Computed values

compound	symmetry	case	method	remark	result
CoCuAl intermetallic	F-43m	(1 1 0) facet, 7.9 Å slab	DFT-PBE	doubtful: the cells may differ in a second way, such as a distortion that only some of them made, so their differences needn't come from the stated change	workfunction 4.08 eV
tantalum nitride TaN	P-6m2	neutral interstitial boron atom, biaxially strained by -2.4% in the (0001) plane, cell of 36 atoms	DFT-PBEsol	-	largest displacement magnitude among host-lattice atoms 0.072 angstrom